Calculated properties

near-interfacial O_i defect in a SiO2/Si3N4 stack, 1.5 Å into the amorphous Si3N4 from interface 2, bonded to 3 Si at charge +2, bonded to 2 Si at charge -2 / TASK (remark: one site in one model; a metastable level in HSE06; the defect moves or rebonds away from this site; its depth differs with its charge; the same calculation in HSE06 missed its lab check) / thermodynamic charge-state transition energy (0/-1) measured from the valence band top of amorphous Si3N4: 1.18 eV / thermodynamic charge-state transition energy (-1/-2) measured from the valence band top of amorphous Si3N4: 1.25 eV